{"formula": "NdPd2Sn2", "sg": "I4/mmm", "case": "-3% uniaxial strain along [100], other dimensions held", "xc": "PBEsol+SOC", "magnetic moment [μB per atom]": 0.72}
{"formula": "VMo2S4Te2", "sg": "P3m1, No. 156", "case": "with the lattice vectors of WMo2S4Te2", "xc": "LDA", "magnetic moment [μB per atom]": 0.06}